Compound & Symmetry & Case & Method & Remark & Result \\
\hline
CoSi$_2$(111) (bare, Si-Co-Si termination) & - & F atom (in C2F3O; bonded to C; one of 3 alike) of reacted CF3COOH (split into OH (on Co and Si) and C2F3O (on Co and Si)), coverage 0.91 per nm² & RPBE ΔSCF on r2SCAN+rVV10 geometries & not checked against measurements; other products may be lower & core-level F 1s binding-energy shift (relative to F bonded to C in gaseous CF3COOH, after adding the adsorbate-free surface's work function) -2.22 eV \\
OH-terminated amorphous SiO$_2$ (4.1 OH nm⁻²) & - & reaction Ru(tmm)(CO)3 → Ru(tmm)(CO)2* + CO (Ru(tmm)(CO)3 = tricarbonyl(trimethylenemethane)ruthenium) at a full inhibitor layer of pivalic acid (bound by tBuCOOH + OH* → C5H9O2* + H2O; 2.8 per nm²), 1.45 nm² cell & r2SCAN+rVV10 & not checked against measurements; one patch of a glass that a learned potential made; the slab has a lower form & transition-state energy (relative to the separated reactants) 1.99 eV; activation barrier (from the adsorbed state) 2.62 eV; shift of the transition-state energy by the inhibitor (inhibited less uninhibited surface, each at its best site) 0.95 eV; reaction energy (from the separated reactants to the adsorbed products) 1.75 eV; reaction energy (from the separated reactants to the separated products) 1.69 eV \\
AlN(0001) with a mixed 3:1 NH$_2$:NH$_3$ termination, one group on every top Al atom & - & MoO2Cl2 adsorbed, 1.00 nm² cell & transition-state theory on r2SCAN+rVV10 & not checked against measurements; includes a surface proton's move; the polar slab has an unscreened field & Arrhenius activation energy of molecular desorption (250 °C) 0.79 eV; log10 of the prefactor of molecular desorption in s⁻¹ (250 °C) 19.3; log10 of the rate constant of molecular desorption in s⁻¹ (150 °C) 9.9; log10 of the rate constant of molecular desorption in s⁻¹ (250 °C) 11.7; log10 of the rate constant of molecular desorption in s⁻¹ (350 °C) 12.9 \\
butanal adsorbed on bare α-MoO3(010) & - & coverage 0.77 per nm², intact & r2SCAN+rVV10 & - & shortest nonbonded distance from adsorbate O to surface Mo 3.18 Å; largest change in C-C bond length on adsorption 0.024 Å \\
parallel bilayer of boron phosphide on WS2 in AbA Ab stacking & - & sites lettered from the bottom, anions in capitals, strained to a common lattice & optB86b-vdW & not checked against measurements; sensitive to the choice of valence shells & energy relative to AbA Bc stacking 44.77 meV per unit cell; interlayer spacing between the facing atomic planes 3.612 Å \\
reaction Ru(PF3)5(g) + 5/2 O2(g) → Ru(s) + 5 POF3(g) & - & - & optB88-vdW//rev-vdW-DF2 & this method missed its lab check, putting depositions too far uphill & electronic reaction energy -11.50 eV; reaction free energy with each gas at 1 bar (200 °C) -12.39 eV; reaction free energy with each gas at 1 bar (300 °C) -12.57 eV; reaction free energy with each gas at 1 bar (400 °C) -12.73 eV \\
amorphous indium gallium oxide with an atomic In:Ga ratio of 1:2 & - & O atom (neighbours Ga at 1.86 Å (which has 4 O), Ga at 1.86 Å (3 O), Ga at 1.95 Å (5 O); 2.84 Å from the defect) at an O vacancy (charge +1; the missing O was bonded to 3 Ga; nearest metals Ga at 1.9 Å, Ga at 2.0 Å, Ga at 2.5 Å, In at 3.2 Å and Ga at 3.3 Å) & HSE06 on r2SCAN geometries & a learned potential made the glass; it may ionize in a larger cell; this form is never the stable one in HSE06 & net s spin on the atom (in its PAW sphere) 0.007 electrons; net p spin on the atom (in its PAW sphere) 0.035 electrons \\
amorphous-phase Al$_2$O$_3$ & - & reaction Al-O + H2O → Al-OH + H-O of one molecule with one Al-O bond, at one 1.78 Å bond picked as typical, with the attacked Al bonded to 5 O, and the leaving O to 3 Al at angles of 129° and 136° to the bond, in the product & r2SCAN+rVV10 & a learned potential made the glass; other bonds change too; the attacked bond doesn't fully break & distance from the attacked Al to the leaving O 1.92 Å; distance from the attacked Al to the molecule's O 1.82 Å; distance from the molecule's O to the transferred H 3.24 Å; distance from the leaving O to the transferred H 1.04 Å \\
Si-doped polar orthorhombic (Pca2_1) ZrO$_2$ with Si on 6.25% of the cation sites and uncompensated vacancies on 3.12% of the O sites & - & stress-free, one quasi-random Zr30Si2O62 cell, uniform polarization reversal with oxygen crossing the cation planes, through Pbcm & r2SCAN+rVV10 & not checked against measurements & switching barrier 177.8 meV per formula unit; energy of the reversed state relative to the start, with the dopants left in place 39.8 meV per formula unit; spontaneous polarization (half the charge switched along c) 75.5 μC/cm² \\
wurtzite-type AlN(0001) capacitor with Nb-terminated NbN(111) electrodes at zero bias & - & 8 cation planes thick, rock-salt NbN strained to fit the film, abrupt single-domain model & LDA on r2SCAN+rVV10 geometries & the same calculation in r2SCAN+rVV10 missed its lab check; an electrode reconstructed; includes any change in the interface's bonding & change in the electron barrier on polarization switching (pointing away from the electrode minus toward it) 0.49 eV \\
β-Si3N4 & P63/m & Hf on Si's site next to Si on N's site, charge +3, Cs symmetry, local vibrational mode: the highest of 3 found about its light atoms, mainly a stretch of N-Si & PBEsol at r2SCAN's lattice & further local modes may be missing; may lie within the host's longitudinal optical band & harmonic wavenumber 1135 cm-1 \\
clean NiAl(110) slab & - & surface Al atom (bonded to 6 Ni and 4 Al, and to O of the adsorbate; 0.1 Å above the adsorbate-free surface's top heavy atom; one of 2 alike) beside intact adsorbed CF3COOH, coverage 1.08 per nm² & PBEsol ΔSCF on r2SCAN+rVV10 geometries & its lab check passed, but had no case like this & core-level Al 2p3/2 binding-energy shift (relative to the substrate's own line) 0.24 eV \\
one Co atom on a free-standing graphene membrane with a H-terminated nanopore made by removing one six-membered ring, with 6 rim atoms bearing one H each & - & where it lands, in a periodic sheet of 72 atoms & r2SCAN+rVV10 & - & work function (on the atom's side) 4.09 eV \\
β-gallium(III) oxide & C2/m, #12 & Li$_\text{Ga}$, on the Ga site with 6 O neighbours at a mean 2.00 Å, net spin 1 μB at charge -1 and 0 μB at charge -2, in a metastable form at charge -1 & DFT-HSE06 & the host also self-traps holes; such values missed their lab check & emission width at 0 K (hole capture at charge -2) 0.40 eV \\
an extra In atom in amorphous SiBCN with 8% H & - & charge +1, mean over cells & r2SCAN+rVV10 on r2SCAN geometries & not checked against measurements; the glass is a bond-switching model; the guest binds to a flaw of the glass in some cells & barrier to migrate 10 Å from its lowest site 1.80 eV \\
amorphous-phase Si$_4$O$_5$N$_2$ & - & one CO molecule, at one cell's bottleneck, in a ring of 8 Si, 3 N and 5 O atoms, centred 1.92 Å from the nearest atom of the undisturbed glass, closest contact C to O 2.34 Å & r2SCAN on r2SCAN+rVV10 geometries & not checked against measurements; a learned potential made the glass; for the intact gas, which may also react with the glass & barrier to permeation (highest point of the easiest path through the glass, relative to the free gas) 1.27 eV; barrier to diffusion (highest point of the easiest path through the glass, relative to the lowest site) 1.14 eV \\